tetragonal HfSnN2F2 (P-4m2); DFT (PBEsol) (remark: doubtful: the cell is unstable against strain in DFT); elastic stiffness coefficient c11: 318.8 GPa; elastic stiffness coefficient c12: 174.5 GPa; elastic stiffness coefficient c13: 75.37 GPa; elastic stiffness coefficient c33: 264.4 GPa; elastic stiffness coefficient c44: -112.1 GPa
rhombohedral BaSiN2 (R3m); PBE+D3(BJ) (remark: doubtful: the cell is unstable against strain in DFT); elastic stiffness coefficient c11: 141.6 GPa; elastic stiffness coefficient c12: 80.20 GPa; elastic stiffness coefficient c13: 32.12 GPa; elastic stiffness coefficient c33: 233.1 GPa; elastic stiffness coefficient c44: -24.92 GPa
rhombohedral PbSiSb2 (R3m); PET-OMat-S (machine-learned potential); elastic stiffness coefficient c11: 37.22 GPa; elastic stiffness coefficient c12: 43.64 GPa; elastic stiffness coefficient c13: 17.82 GPa; elastic stiffness coefficient c33: 27.08 GPa; elastic stiffness coefficient c44: 5.77 GPa
trigonal AsAlN2 (P3m1); DFT (PBE) (remark: doubtful: the cell is unstable against strain in DFT); elastic stiffness coefficient c11: 244.8 GPa; elastic stiffness coefficient c12: 107.5 GPa; elastic stiffness coefficient c13: 11.85 GPa; elastic stiffness coefficient c33: 22.15 GPa; elastic stiffness coefficient c44: -11.09 GPa
rhombohedral AgCu3Co2Sn2 (R3m); MACE-MPA-0 (machine-learned potential); elastic stiffness coefficient c11: 102.2 GPa; elastic stiffness coefficient c12: 126.1 GPa; elastic stiffness coefficient c13: 74.26 GPa; elastic stiffness coefficient c33: 210.6 GPa; elastic stiffness coefficient c44: 2.73 GPa
trigonal Mo3Ru6Co (P3m1); PET-OMat-S (machine-learned potential); elastic stiffness coefficient c11: 395.0 GPa; elastic stiffness coefficient c12: 203.5 GPa; elastic stiffness coefficient c13: 151.1 GPa; elastic stiffness coefficient c33: 442.8 GPa; elastic stiffness coefficient c44: -76.19 GPa
tetragonal aluminum niobate (P-4m2); DFT (PBEsol) (remark: doubtful: the cell is unstable against strain in DFT); elastic stiffness coefficient c11: 383.3 GPa; elastic stiffness coefficient c12: 272.4 GPa; elastic stiffness coefficient c13: 75.09 GPa; elastic stiffness coefficient c33: 288.2 GPa; elastic stiffness coefficient c44: -710.6 GPa
tetragonal KTl2AsO4 (I-42m); DFT (PBEsol) (remark: doubtful: the cell is unstable against strain in DFT); elastic stiffness coefficient c11: 65.57 GPa; elastic stiffness coefficient c12: 41.38 GPa; elastic stiffness coefficient c13: 23.62 GPa; elastic stiffness coefficient c33: 50.71 GPa; elastic stiffness coefficient c44: -0.38 GPa
trigonal Sc5NiN6 (P-3m1); PET-OMat-S (machine-learned potential); elastic stiffness coefficient c11: -25.81 GPa; elastic stiffness coefficient c12: 521.7 GPa; elastic stiffness coefficient c13: 90.61 GPa; elastic stiffness coefficient c33: 358.4 GPa; elastic stiffness coefficient c44: -783.0 GPa
cubic CuAl (Pm-3m); PET-OMAD-S (machine-learned potential); elastic stiffness coefficient c11: 112.1 GPa; elastic stiffness coefficient c12: 123.4 GPa; elastic stiffness coefficient c44: 61.64 GPa
B1-MoN (Fm-3m); PET-MAD-S 1.6 (machine-learned potential) (remark: doubtful: the cell is unstable against strain in DFT); elastic stiffness coefficient c11: 516.9 GPa; elastic stiffness coefficient c12: 154.9 GPa; elastic stiffness coefficient c44: -52.50 GPa
trigonal SnZn3O4 (P3m1); MACE-MPA-0 (machine-learned potential) (remark: doubtful: the cell is unstable against strain in DFT); elastic stiffness coefficient c11: 139.1 GPa; elastic stiffness coefficient c12: 74.84 GPa; elastic stiffness coefficient c13: 50.03 GPa; elastic stiffness coefficient c33: 152.3 GPa; elastic stiffness coefficient c44: -27.10 GPa
Y2InAs3 (P-6m2); PET-MAD-S 1.6 (machine-learned potential); elastic stiffness coefficient c11: 124.2 GPa; elastic stiffness coefficient c12: 45.68 GPa; elastic stiffness coefficient c13: 37.02 GPa; elastic stiffness coefficient c33: 152.2 GPa; elastic stiffness coefficient c44: -132.6 GPa
trigonal discandium carbide (P-3m1); PET-OMAD-S (machine-learned potential); elastic stiffness coefficient c11: 156.5 GPa; elastic stiffness coefficient c12: 46.88 GPa; elastic stiffness coefficient c13: 19.99 GPa; elastic stiffness coefficient c33: 121.5 GPa; elastic stiffness coefficient c44: -0.99 GPa
tetragonal Ca4In2Mn2O11 (P4/mmm); PET-OMat-S (machine-learned potential) (remark: not the ground state); elastic stiffness coefficient c11: 257.1 GPa; elastic stiffness coefficient c12: 100.4 GPa; elastic stiffness coefficient c13: 59.79 GPa; elastic stiffness coefficient c33: 155.2 GPa; elastic stiffness coefficient c44: -82.93 GPa
trigonal AgInOS (P3m1); MACE-MPA-0 (machine-learned potential); elastic stiffness coefficient c11: 71.83 GPa; elastic stiffness coefficient c12: 44.12 GPa; elastic stiffness coefficient c13: 56.53 GPa; elastic stiffness coefficient c33: 101.1 GPa; elastic stiffness coefficient c44: -1.02 GPa
hexagonal Ti6CoCu (P-6m2); MACE-MPA-0 (machine-learned potential); elastic stiffness coefficient c11: -6.77 GPa; elastic stiffness coefficient c12: 235.6 GPa; elastic stiffness coefficient c13: 83.53 GPa; elastic stiffness coefficient c33: 145.3 GPa; elastic stiffness coefficient c44: -20.07 GPa
tetragonal NaSr2Ta3O10 (P4/mmm); SevenNet-l3i5+D3(BJ) (machine-learned potential) (remark: doubtful: the cell is unstable against strain in DFT); elastic stiffness coefficient c11: 290.7 GPa; elastic stiffness coefficient c12: 33.10 GPa; elastic stiffness coefficient c13: 53.73 GPa; elastic stiffness coefficient c33: 133.6 GPa; elastic stiffness coefficient c44: -390.2 GPa
VMoN2 (R-3m); SevenNet-0 (machine-learned potential); elastic stiffness coefficient c11: 384.7 GPa; elastic stiffness coefficient c12: 338.6 GPa; elastic stiffness coefficient c13: 352.9 GPa; elastic stiffness coefficient c33: 365.1 GPa; elastic stiffness coefficient c44: 71.00 GPa
Ni (Fm-3m); DFT (PBEsol) (remark: doubtful); elastic stiffness coefficient c11: 320.8 GPa; vs lab value: C11 250.8 GPa (fcc, single crystal, 300 K)
rhombohedral Pd3Cu3Sn2 (R-3m); SevenNet-l3i5 (machine-learned potential); elastic stiffness coefficient c11: 148.3 GPa; elastic stiffness coefficient c12: 139.2 GPa; elastic stiffness coefficient c13: 84.90 GPa; elastic stiffness coefficient c33: 202.0 GPa; elastic stiffness coefficient c44: -7.70 GPa
trigonal AuScTe2 (P-3m1); PET-OMat-S (machine-learned potential); elastic stiffness coefficient c11: 77.29 GPa; elastic stiffness coefficient c12: 45.41 GPa; elastic stiffness coefficient c13: 50.19 GPa; elastic stiffness coefficient c33: 87.36 GPa; elastic stiffness coefficient c44: 3.33 GPa
CsCl-type LuIr; DFT (PBEsol) (remark: doubtful); elastic stiffness coefficient c11: 156.9 GPa
tetragonal In2GaAs3 (I-4m2); DFT (r2SCAN); elastic stiffness coefficient c11: 112.1 GPa; elastic stiffness coefficient c12: 24.75 GPa; elastic stiffness coefficient c13: 46.19 GPa; elastic stiffness coefficient c33: 92.58 GPa